Computed values

At the SevenNet-0 (machine-learned potential) level, ZnSrBaTeO6 (Cm) shows an E_form of -2.0 eV per atom.
At the r²SCAN level, Pb2GeSi7 (R3m) shows an E_form of 0.3 eV per atom.
According to HSE, intermetallic MoMnFeAl (P4mm) has an E_form of 0.5 eV per atom.
At the PET-OMAD-S (machine-learned potential) level, Al2In5Sb3As4 (R3m) shows an E_form of -0.1 eV per atom.